Computed values

[DFT-r2SCAN] niobium pyrophosphate in Pca2_1, #29 (remark: has imaginary modes): largest imaginary phonon frequency = -64 cm-1, phonon cut-off frequency ν_max = 1285 cm-1, frequency of the uppermost LO branch as q → 0 = 1285 cm-1
[DFT-r2SCAN] Ca5P3F in P6_3/mcm, #193 (remark: has imaginary modes): largest imaginary phonon frequency = -40 cm-1, phonon cut-off frequency ν_max = 370 cm-1, frequency of the uppermost LO branch as q → 0 = 370 cm-1
[r2SCAN+rVV10] tetragonal rubidium hexaiodotellurate in P4/mnc, #128 (remark: has imaginary modes): largest imaginary phonon frequency = -9 cm-1, phonon cut-off frequency ν_max = 178 cm-1, frequency of the uppermost LO branch as q → 0 = 177 cm-1
[DFT-r2SCAN] BaNb2O3(PO4)2 in R-3m (remark: has imaginary modes): largest imaginary phonon frequency = -102 cm-1, phonon cut-off frequency ν_max = 1197 cm-1, frequency of the uppermost LO branch as q → 0 = 1197 cm-1
[DFT-r2SCAN] PZT 60/40 in R3m, #160 (remark: has imaginary modes): largest imaginary phonon frequency = -42 cm-1, phonon cut-off frequency ν_max = 820 cm-1
[DFT-r2SCAN] lithium hexafluororhodate(IV) in P4_2/mnm, #136 (remark: has imaginary modes): largest imaginary phonon frequency = -483 cm-1
[r2SCAN+U] CrMnY2O6 in P2_1/c, #14 (remark: has imaginary modes): largest imaginary phonon frequency = -36 cm-1, phonon cut-off frequency ν_max = 706 cm-1, frequency of the uppermost LO branch as q → 0 = 695 cm-1
[r2SCAN+U] PdNiCaO4 in Imma, #74 (remark: has imaginary modes): largest imaginary phonon frequency = -56 cm-1, phonon cut-off frequency ν_max = 676 cm-1, frequency of the uppermost LO branch as q → 0 = 676 cm-1